According to r2SCAN+rVV10, an N atom (in C10H24MoN3; bonded to C and Mo, and to 2 Mo of the surface; one of 2 alike) of reacted Mo(NtBu)2(NMe2)2 (split into C10H24MoN3 (on Mo) and C2H6N (on Mo)) on bare (110)-oriented molybdenum surface (coverage 0.65 per nm²) (remark: other products may be lower) has a d_N-C of 1.50 Å, a d_N-Mo of 1.99 Å, a distance from N to the nearest surface Mo atom of 2.08 Å, a N-Mo bond length to surface (max) of 2.40 Å and a height above the topmost non-hydrogen atom of the adsorbate-free surface of 1.9 Å. At the r2SCAN+rVV10 level, an N atom (bonded to 2 C and Si) of intact adsorbed SiMe3(NEt2) on Ru(0001)-(2×2) with 0.25 ML of O in hcp sites (coverage 0.99 per nm²) shows a d_N-C of 1.46 Å, a d_N-Si of 1.74 Å and a height above the topmost non-hydrogen atom of the adsorbate-free surface of 2.4 Å. According to r2SCAN+rVV10, an N atom (bonded to 3 C, and to Rh of the surface) of intact adsorbed NMe3 on bare (111)-oriented rhodium surface (coverage 1.01 per nm²) has a d_N-C of 1.48 Å, an adsorbate–substrate bond distance d(N–Rh) of 2.20 Å and a height above the topmost non-hydrogen atom of the adsorbate-free surface of 2.4 Å. At the r2SCAN+rVV10 level, an N atom (in C2H6N; bonded to 2 C, and to Ti of the surface) of the adsorbed product of the step SiMe2(NMe2)2 → SiMe2(NMe2)* + NMe2* on bare TiN(100) (coverage 0.86 per nm²) (remark: the product may have lower forms) shows a d_N-C of 1.44 Å, an adsorbate–substrate bond distance d(N–Ti) of 1.95 Å and a height above the topmost non-hydrogen atom of the adsorbate-free surface of 2.1 Å. At the r2SCAN+rVV10 level, an N atom (in C8H25MoN4; bonded to 2 C and Mo; accepting an H bond from O) of reacted Mo(NMe2)4 (turned into C8H25MoN4 (with H from the slab, on O)) on a-Al$_{2}$O$_{3}$ with OH coverage of 7.2 nm⁻² (coverage 0.90 per nm²) (remark: one small patch, and a learned potential made the glass; the surface is metastable, as it has a lower form; other products may be lower) shows a d_N-C of 1.46 Å, a d_N-Mo of 1.99 Å, a H···A hydrogen-bond length (accepted from O) of 2.09 Å and a height above the topmost non-hydrogen atom of the adsorbate-free surface of 1.0 Å. At the r2SCAN+rVV10 level, an N atom (bonded to 2 C and Sn, and to Ga of the surface; one of 2 alike) of intact adsorbed Sn(NMe2)4 on a-InGaZnO$_{4}$ with OH coverage of 6.9 nm⁻² (coverage 0.86 per nm²) (remark: one small patch, and a learned potential made the glass; the surface is metastable, as it has a lower form; at best metastable, as a reacted form is lower) shows a d_N-C of 1.48 Å, a d_N-Sn of 2.13 Å, an adsorbate–substrate bond distance d(N–Ga) of 2.29 Å and a height above the topmost non-hydrogen atom of the adsorbate-free surface of 0.0 Å. According to r2SCAN+rVV10, an N atom (in C6H15NSi; bonded to 2 C and Si) of reacted SiH3(NiPr2) (split into C6H15NSi (on Al and Ru) and 2 × H (on Ru)) on clean RuAl(110) surface (coverage 1.00 per nm²) (remark: other products may be lower) has a d_N-C of 1.50 Å, a d_N-Si of 1.84 Å and a height above the topmost non-hydrogen atom of the adsorbate-free surface of 2.5 Å. At the r2SCAN+rVV10 level, an N atom (in C3H9NSi; bonded to 2 C and Si; accepting an H bond from O) of the adsorbed product of the step O-SiMe2(NMe2)* + H → O-SiMe(NMe2)* + CH4 (earlier: SiMe2(NMe2)2 binds at O-H and loses NMe2 as HNMe2) on α-cristobalite SiO2(101) with 4.9 single silanols per nm² (coverage 0.61 per nm²) (remark: the product may have lower forms) shows a d_N-C of 1.47 Å, a d_N-Si of 1.76 Å, a H···A hydrogen-bond length (accepted from O) of 1.65 Å and a height above the topmost non-hydrogen atom of the adsorbate-free surface of 1.7 Å. At the r2SCAN+rVV10 level, an N atom (in C4H12NSi; bonded to 2 C and Si, and to Al of the surface) of reacted SiMe3(NMe2) (split into C4H12NSi (on Al and N) and CH3 (on Al)) on clean AlN(10$\bar{1}$0) surface (coverage 1.08 per nm²) (remark: other products may be lower) shows a d_N-C of 1.49 Å, a d_N-Si of 1.87 Å, an adsorbate–substrate bond distance d(N–Al) of 2.00 Å and a height above the topmost non-hydrogen atom of the adsorbate-free surface of 1.8 Å. According to r2SCAN+rVV10, an N atom (in C2H6N; bonded to 2 C, and to Ti of the surface) of the adsorbed product of the step Hf(NMe2)4 → Hf(NMe2)3* + NMe2* on bare rutile TiO2(110) (coverage 0.87 per nm²) (remark: the product may have lower forms) has a d_N-C of 1.45 Å, an adsorbate–substrate bond distance d(N–Ti) of 1.89 Å and a height above the topmost non-hydrogen atom of the adsorbate-free surface of 0.9 Å. According to r2SCAN+rVV10, an N atom (in C2H6N; bonded to 2 C, and to 2 W of the surface) of reacted Ta(NMe2)5 (split into C8H24N4Ta (on W) and C2H6N (on W)) on bare W(110) (coverage 0.88 per nm²) (remark: other products may be lower) has a d_N-C of 1.47 Å, a distance from N to the nearest surface W atom of 2.24 Å, a N-W bond length to surface (max) of 2.28 Å and a height above the topmost non-hydrogen atom of the adsorbate-free surface of 1.7 Å. According to r2SCAN+rVV10, an N atom (in C6H20N4Ta; bonded to 2 C and Ta; one of 3 alike) of the adsorbed product of the step N-Ta(NMe2)4* + NH3 → N-Ta(NH2)(NMe2)3* + HNMe2 (earlier: Ta(NMe2)5 binds at N-H and loses NMe2 as HNMe2) on Si$_{3}$N$_{4}$(0001) (β phase, NH$_{2}$: 6.0 nm⁻², NH: 6.0 nm⁻²) (coverage 0.67 per nm²) (remark: the product may have lower forms) has a d_N-C of 1.45 Å, a d_N-Ta of 2.02 Å and a height above the topmost non-hydrogen atom of the adsorbate-free surface of 2.7 Å. At the r2SCAN+rVV10 level, an N atom (bonded to 3 C) of gaseous bis(1-dimethylamino-2-methyl-2-propoxo)germanium (Ge(dmamp)2) (isolated molecule) shows a d_N-C of 1.46 Å. At the r2SCAN+rVV10 level, an N atom (bonded to 2 C and Hf) of intact adsorbed HfCp(NMe2)3 on adsorbate-free Si(100) with buckled Si-Si dimers in a p(2×2) arrangement (coverage 0.85 per nm²) (remark: partly dissociated, with a bond stretched by over 18%) shows a d_N-C of 1.46 Å, a d_N-Hf of 2.06 Å and a height above the topmost non-hydrogen atom of the adsorbate-free surface of 3.1 Å. According to r2SCAN+rVV10, an N atom (in C6H17N2OZr; bonded to 2 C and Zr, and to Zr of the surface) of the adsorbed product of the step O-Zr(NEtMe)3* + H2O → O-Zr(NEtMe)2(OH)* + HNEtMe (earlier: Zr(NEtMe)4 binds at O-H and loses NEtMe as HNEtMe) on OH-terminated m-ZrO$_{2}$($\bar{1}$11) (4.5 bridging OH nm⁻²) (coverage 0.75 per nm²) (remark: the product may have lower forms) has a d_N-C of 1.48 Å, a d_N-Zr of 2.21 Å, an adsorbate–substrate bond distance d(N–Zr) of 2.45 Å and a height above the topmost non-hydrogen atom of the adsorbate-free surface of 1.2 Å. According to r2SCAN meta-GGA, a defect pair of interstitial N and a C interstitial ($\mathrm{N_{i}}$–$\mathrm{C_{i}}$) in 4H-silicon carbide (#186) (4H polytype, charge -1, C1 symmetry) has a N-C bond distance at the defect site of 1.449 Å, an interatomic distance d_C–C from the defect C, averaged over 2 adjacent C atoms of 1.534 Å and a total magnetic moment (spin contribution) of 0 μB. At the r2SCAN+rVV10 level, an N atom (in C6H18HfN3; bonded to 2 C and Hf; one of 2 alike) of the adsorbed product of the step Hf(NMe2)4 → Hf(NMe2)3* + NMe2* on bare (111)-oriented aluminum surface (coverage 0.91 per nm²) (remark: the product may have lower forms) shows a d_N-C of 1.45 Å, a d_N-Hf of 2.03 Å and a height above the topmost non-hydrogen atom of the adsorbate-free surface of 3.5 Å. At the r2SCAN+rVV10 level, an N atom (in C2H6N; bonded to 2 C, and to 2 Pt of the surface) of the adsorbed product of the step SiMe3(NMe2) → SiMe3* + NMe2* on bare (111)-oriented platinum surface (coverage 0.94 per nm²) (remark: the program warned about the relaxation's electronic state; the product may have lower forms) shows a d_N-C of 1.47 Å, a distance from N to the nearest surface Pt atom of 2.09 Å, a N-Pt bond length to surface (max) of 2.13 Å and a height above the topmost non-hydrogen atom of the adsorbate-free surface of 1.7 Å. At the r2SCAN+rVV10 level, an N atom (in C9H24HfN3; bonded to 2 C and Hf, and to Hf of the surface; one of 2 alike) of the adsorbed product of the step O-H* + Hf(NEtMe)4 → O-Hf(NEtMe)3* + HNEtMe on hydroxylated monoclinic HfO2(-111), with 2.3 terminal OH and 2.3 bridging OH per nm² (coverage 0.76 per nm²) (remark: the product may have lower forms) shows a d_N-C of 1.48 Å, a d_N-Hf of 2.17 Å, an adsorbate–substrate bond distance d(N–Hf) of 2.38 Å and a height above the topmost non-hydrogen atom of the adsorbate-free surface of 0.6 Å. According to r2SCAN+rVV10, an N atom (bonded to 2 C and Ta, and to Si of the surface) of intact adsorbed Ta(NMe2)5 on uncovered (111) face of CoSi$_{2}$ with a terminal silicon–cobalt–silicon trilayer (coverage 0.91 per nm²) (remark: at best metastable, as a reacted form is lower) has a d_N-C of 1.49 Å, a d_N-Ta of 2.37 Å, an adsorbate–substrate bond distance d(N–Si) of 1.95 Å and a height above the topmost non-hydrogen atom of the adsorbate-free surface of 2.2 Å. At the r2SCAN+rVV10 level, an N atom (bonded to 2 C and Hf; one of 2 alike) of intact adsorbed Hf(NMe2)4 on bare TiSi$_{2}$ (001) substrate (C54 phase) (coverage 0.64 per nm²) (remark: the thin slab distorts; the surface is metastable, as it has a lower form) shows a d_N-C of 1.45 Å, a d_N-Hf of 2.06 Å and a height above the topmost non-hydrogen atom of the adsorbate-free surface of 3.6 Å. According to r2SCAN+rVV10, an N atom (bonded to 2 C, and to Ga of the surface) of intact adsorbed pyridine on clean GaAs(110) surface (coverage 0.74 per nm²) has a d_N-C of 1.34 Å, an adsorbate–substrate bond distance d(N–Ga) of 2.09 Å and a height above the topmost non-hydrogen atom of the adsorbate-free surface of 1.4 Å. At the r2SCAN+rVV10 level, an N atom (bonded to 2 C and Al) of intact adsorbed Al(NMe2)3 on clean NiAl(110) surface (coverage 1.08 per nm²) shows a d_N-C of 1.44 Å, a d_N-Al of 1.81 Å and a height above the topmost non-hydrogen atom of the adsorbate-free surface of 3.4 Å. At the r2SCAN+rVV10 level, an N atom (bonded to C and Mo; one of 2 alike) of gaseous bis(tert-butylimido)bis(dimethylamido)molybdenum (Mo(NtBu)2(NMe2)2) (isolated molecule) shows a d_N-C of 1.44 Å and a d_N-Mo of 1.76 Å. At the r2SCAN+rVV10 level, an N atom (bonded to 2 C and Si; one of 2 alike) of gaseous bis(dimethylamino)dimethylsilane (SiMe2(NMe2)2) (isolated molecule) shows a d_N-C of 1.45 Å and a d_N-Si of 1.72 Å. At the r2SCAN+rVV10 level, an N atom (bonded to 2 C and Si, and to Co of the surface; one of 2 alike) of intact adsorbed SiMe2(NMe2)2 on bare Co(0001) (coverage 1.19 per nm²) shows a d_N-C of 1.48 Å, a d_N-Si of 1.79 Å, an adsorbate–substrate bond distance d(N–Co) of 2.26 Å and a height above the topmost non-hydrogen atom of the adsorbate-free surface of 2.5 Å. At the r2SCAN+rVV10 level, an N atom (bonded to 2 C and Zr, and to Mg of the surface; one of 3 alike) of intact adsorbed ZrCp(NMe2)3 on clean MgO(100) surface (coverage 0.71 per nm²) (remark: a bond of the surface opens) shows a d_N-C of 1.46 Å, a d_N-Zr of 2.21 Å, an adsorbate–substrate bond distance d(N–Mg) of 2.36 Å and a height above the topmost non-hydrogen atom of the adsorbate-free surface of 2.5 Å. At the r2SCAN+rVV10 level, an N atom (in C6H18N3Sn; bonded to 2 C and Sn; one of 3 alike) of reacted Sn(NMe2)4 (split into C6H18N3Sn (on Ge) and C2H6N (on Si)) on dimerized (100) surface of Si$_{0.5}$Ge$_{0.5}$ with (2×1) periodicity and one hydrogen atom adsorbed on each dimer atom (coverage 0.82 per nm²) (remark: one random arrangement of the alloy; other products may be lower) shows a d_N-C of 1.46 Å, a d_N-Sn of 2.07 Å and a height above the topmost non-hydrogen atom of the adsorbate-free surface of 3.9 Å. According to r2SCAN+rVV10, an N atom (in C6H18N3Si; bonded to 2 C and Si) of reacted SiH(NMe2)3 (split into C6H18N3Si (on Ir) and H (on Ir)) on bare (111)-oriented iridium surface (coverage 0.98 per nm²) (remark: other products may be lower) has a d_N-C of 1.45 Å, a d_N-Si of 1.73 Å and a height above the topmost non-hydrogen atom of the adsorbate-free surface of 3.7 Å.